First-principles data

At the HSE06 level, tetragonal CuMgN [I4/mmm, no. 139] shows a volume of 13.1 Å³/atom.